Calculated properties

Task: estimate the r²SCAN+rVV10 result for a free-standing (101) film of 8 cation layers cut from polar orthorhombic (Pca21) HfO2 (polar axis c, at -1.5% biaxial strain, bare) (remark: not checked against measurements; it may have no barrier to the lower form; only metastable).
Answer: mean bond length of O bound to 2 cations (at the polarization's positive face) 2.02 Å, mean Bader charge of O bound to 2 cations (at the polarization's positive face) -1.32 e, mean bond length of O bound to 3 cations (at the polarization's positive face) 2.14 Å and mean Bader charge of O bound to 3 cations (at the polarization's positive face) -1.31 e